DFT results

Task: estimate the r2SCAN result for the La-Hg compound LaHg3 in P6_3/mmc (r2SCAN-optimized geometry).
Answer: product of bulk resistivity and electron mean free path for current along a, with constant mean free path 15.3 ×10⁻¹⁶ Ω m², ρλ along the c axis at constant λ 15.5 ×10⁻¹⁶ Ω m² and product of bulk resistivity and electron mean free path ρ0λ (constant λ, conductivity averaged over directions) 15.4 ×10⁻¹⁶ Ω m²

Task: estimate the r2SCAN+SOC result for C11b Ti2Pd (r2SCAN-optimized geometry).
Answer: product of bulk resistivity and electron mean free path for current along a, with constant mean free path 10.1 ×10⁻¹⁶ Ω m², ρλ along the c axis at constant λ 14.3 ×10⁻¹⁶ Ω m² and product of bulk resistivity and electron mean free path ρ0λ (constant λ, conductivity averaged over directions) 11.2 ×10⁻¹⁶ Ω m²

Task: estimate the LAK result for tantalum cobalt silicide (TaCoSi) in Pnma (relaxed using the r2SCAN functional, b the shortest axis and c the longest).
Answer: product of bulk resistivity and electron mean free path for current along a, with constant mean free path 74.0 ×10⁻¹⁶ Ω m², ρλ along the b axis at constant λ 39.0 ×10⁻¹⁶ Ω m², ρλ along the c axis at constant λ 56.0 ×10⁻¹⁶ Ω m² and product of bulk resistivity and electron mean free path ρ0λ (constant λ, conductivity averaged over directions) 52.6 ×10⁻¹⁶ Ω m²

Task: estimate the PBEsol result for Rh3Tl2S2 in R-3m (r2SCAN structure).
Answer: product of bulk resistivity and electron mean free path for current along a, with constant mean free path 20.6 ×10⁻¹⁶ Ω m², ρλ along the c axis at constant λ 16.5 ×10⁻¹⁶ Ω m² and product of bulk resistivity and electron mean free path ρ0λ (constant λ, conductivity averaged over directions) 19.0 ×10⁻¹⁶ Ω m²

Task: estimate the LAK result for OsSi in Pm-3m (remark: not checked against measurements).
Answer: resistivity–mean free path product, constant-λ approximation 16.6 ×10⁻¹⁶ Ω m²

Q: What does r2SCAN+SOC give for scandium osmium boride (ScOsB2) in Pnma (relaxed using the r2SCAN functional, b the shortest axis and c the longest)?
A: The product of bulk resistivity and electron mean free path for current along a, with constant mean free path is 39.0 ×10⁻¹⁶ Ω m², the ρλ along the b axis at constant λ is 38.5 ×10⁻¹⁶ Ω m², the ρλ along the c axis at constant λ is 44.0 ×10⁻¹⁶ Ω m² and the product of bulk resistivity and electron mean free path ρ0λ (constant λ, conductivity averaged over directions) is 40.3 ×10⁻¹⁶ Ω m².

Task: estimate the HSE06 result for HfCd in P4/nmm (r2SCAN structure).
Answer: product of bulk resistivity and electron mean free path for current along a, with constant mean free path 15.4 ×10⁻¹⁶ Ω m², ρλ along the c axis at constant λ 21.2 ×10⁻¹⁶ Ω m² and product of bulk resistivity and electron mean free path ρ0λ (constant λ, conductivity averaged over directions) 17.0 ×10⁻¹⁶ Ω m²

Q: What does LAK give for filled skutterudite LaFe4P12 (r2SCAN-optimized geometry)?
A: The resistivity–mean free path product, constant-λ approximation is 36.6 ×10⁻¹⁶ Ω m².

Q: What does r2SCAN+SOC give for sodium tin sulfide (NaSnS2) in R-3m (r2SCAN-optimized geometry) (remark: the lattice has imaginary phonons at 295 K in one or more functionals)?
A: The product of bulk resistivity and electron mean free path for current along a, with constant mean free path is 16.6 ×10⁻¹⁶ Ω m², the ρλ along the c axis at constant λ is 40.2 ×10⁻¹⁶ Ω m² and the product of bulk resistivity and electron mean free path ρ0λ (constant λ, conductivity averaged over directions) is 20.6 ×10⁻¹⁶ Ω m².

Q: What does LAK give for the Li-Ir-Sn compound LiIrSn4 in I4/mcm (r2SCAN-optimized geometry)?
A: The product of bulk resistivity and electron mean free path for current along a, with constant mean free path is 79.4 ×10⁻¹⁶ Ω m², the ρλ along the c axis at constant λ is 23.1 ×10⁻¹⁶ Ω m² and the product of bulk resistivity and electron mean free path ρ0λ (constant λ, conductivity averaged over directions) is 43.8 ×10⁻¹⁶ Ω m².

Task: estimate the r2SCAN+SOC result for the Nb-Ir compound NbIr in P4/mmm (r2SCAN-optimized geometry) (remark: the lattice has imaginary phonons at 295 K in one or more functionals).
Answer: product of bulk resistivity and electron mean free path for current along a, with constant mean free path 5.83 ×10⁻¹⁶ Ω m², ρλ along the c axis at constant λ 6.49 ×10⁻¹⁶ Ω m² and product of bulk resistivity and electron mean free path ρ0λ (constant λ, conductivity averaged over directions) 6.04 ×10⁻¹⁶ Ω m²

Q: What does PBEsol give for titanium sulfide (TiS) in P-6m2 (r2SCAN-optimized geometry)?
A: The product of bulk resistivity and electron mean free path for current along a, with constant mean free path is 89.2 ×10⁻¹⁶ Ω m², the ρλ along the c axis at constant λ is 70.6 ×10⁻¹⁶ Ω m² and the product of bulk resistivity and electron mean free path ρ0λ (constant λ, conductivity averaged over directions) is 82.0 ×10⁻¹⁶ Ω m².

Task: estimate the TASK result for the Au-Be compound Au2Be in I4/mmm (remark: not checked against measurements).
Answer: product of bulk resistivity and electron mean free path for current along a, with constant mean free path 8.97 ×10⁻¹⁶ Ω m², ρλ along the c axis at constant λ 8.78 ×10⁻¹⁶ Ω m² and ρλ averaged over directions at constant λ 8.90 ×10⁻¹⁶ Ω m²

Task: estimate the r2SCAN+SOC result for the Ta-Be compound Ta3Be2 in P4/mbm (r2SCAN-optimized geometry).
Answer: product of bulk resistivity and electron mean free path for current along a, with constant mean free path 12.2 ×10⁻¹⁶ Ω m², ρλ along the c axis at constant λ 6.85 ×10⁻¹⁶ Ω m² and product of bulk resistivity and electron mean free path ρ0λ (constant λ, conductivity averaged over directions) 9.69 ×10⁻¹⁶ Ω m²

Task: estimate the LAK result for Ni3Ti-type TiPt3 (r2SCAN-optimized geometry).
Answer: product of bulk resistivity and electron mean free path for current along a, with constant mean free path 88.4 ×10⁻¹⁶ Ω m², ρλ along the c axis at constant λ 45.4 ×10⁻¹⁶ Ω m² and product of bulk resistivity and electron mean free path ρ0λ (constant λ, conductivity averaged over directions) 67.2 ×10⁻¹⁶ Ω m²

Task: estimate the PBEsol result for tantalum iron phosphide (TaFeP) in Pnma (relaxed using the r2SCAN functional, b the shortest axis and c the longest).
Answer: product of bulk resistivity and electron mean free path for current along a, with constant mean free path 45.9 ×10⁻¹⁶ Ω m², ρλ along the b axis at constant λ 31.4 ×10⁻¹⁶ Ω m², ρλ along the c axis at constant λ 40.9 ×10⁻¹⁶ Ω m² and product of bulk resistivity and electron mean free path ρ0λ (constant λ, conductivity averaged over directions) 38.4 ×10⁻¹⁶ Ω m²

Task: estimate the LAK result for face-centered cubic Ag (remark: not checked against measurements).
Answer: resistivity–mean free path product, constant-λ approximation 8.51 ×10⁻¹⁶ Ω m²

Q: What does HSE06 give for the Mg-Ir compound Mg3Ir in P6_3cm (r2SCAN-optimized geometry)?
A: The product of bulk resistivity and electron mean free path for current along a, with constant mean free path is 16.8 ×10⁻¹⁶ Ω m², the ρλ along the c axis at constant λ is 15.6 ×10⁻¹⁶ Ω m² and the product of bulk resistivity and electron mean free path ρ0λ (constant λ, conductivity averaged over directions) is 16.4 ×10⁻¹⁶ Ω m².

Q: What does LAK give for zirconium copper phosphide (Zr4CuP) in P4/mcc (r2SCAN-optimized geometry)?
A: The product of bulk resistivity and electron mean free path for current along a, with constant mean free path is 21.8 ×10⁻¹⁶ Ω m², the ρλ along the c axis at constant λ is 12.7 ×10⁻¹⁶ Ω m² and the product of bulk resistivity and electron mean free path ρ0λ (constant λ, conductivity averaged over directions) is 17.6 ×10⁻¹⁶ Ω m².

Q: What does r2SCAN give for Hf2Rh in Fd-3m (r2SCAN structure)?
A: The resistivity–mean free path product, constant-λ approximation is 22.5 ×10⁻¹⁶ Ω m².

Q: What does r2SCAN give for barium palladium phosphide (BaPd2P4) in I4/mmm (r2SCAN-optimized geometry)?
A: The product of bulk resistivity and electron mean free path for current along a, with constant mean free path is 27.9 ×10⁻¹⁶ Ω m², the ρλ along the c axis at constant λ is 38.4 ×10⁻¹⁶ Ω m² and the product of bulk resistivity and electron mean free path ρ0λ (constant λ, conductivity averaged over directions) is 30.7 ×10⁻¹⁶ Ω m².

Task: estimate the r2SCAN result for magnesium nickel phosphide (Mg2Ni3P) in R-3m (remark: not checked against measurements).
Answer: product of bulk resistivity and electron mean free path for current along a, with constant mean free path 16.7 ×10⁻¹⁶ Ω m², ρλ along the c axis at constant λ 5.99 ×10⁻¹⁶ Ω m² and ρλ averaged over directions at constant λ 10.4 ×10⁻¹⁶ Ω m²

Q: What does LAK give for Li2CuP in P63/mmc (r2SCAN structure)?
A: The product of bulk resistivity and electron mean free path for current along a, with constant mean free path is 42.3 ×10⁻¹⁶ Ω m², the ρλ along the c axis at constant λ is 141 ×10⁻¹⁶ Ω m² and the product of bulk resistivity and electron mean free path ρ0λ (constant λ, conductivity averaged over directions) is 55.2 ×10⁻¹⁶ Ω m².

Task: estimate the LAK result for L10 PdZn in P4/mmm (r2SCAN structure).
Answer: product of bulk resistivity and electron mean free path for current along a, with constant mean free path 14.4 ×10⁻¹⁶ Ω m², ρλ along the c axis at constant λ 7.35 ×10⁻¹⁶ Ω m² and product of bulk resistivity and electron mean free path ρ0λ (constant λ, conductivity averaged over directions) 10.9 ×10⁻¹⁶ Ω m²